Calculated properties

Task: estimate the LAK on r²SCAN+rVV10 geometries result for 2H-WSe2 (P63/mmc) with Tc on 4.17% of the W sites (6.7×10²⁰ cm⁻³) (bulk layered crystal, periodic array of neutral dopants, at the undoped r2SCAN+rVV10 lattice, site symmetry mm2, no spin-orbit coupling) (remark: not checked against measurements; another form is close in energy, and other methods may prefer it).
Answer: mean energy of the minority-spin Tc d level in the conduction band (above the valence band edge) 1.52 eV, bottom of the minority-spin Tc d level in the conduction band (above the valence band edge) 1.40 eV, top of the minority-spin Tc d level in the conduction band (above the valence band edge) 1.73 eV, filling of the minority-spin Tc d level in the conduction band 0.0 % and share on Tc of the minority-spin Tc d level in the conduction band 31 %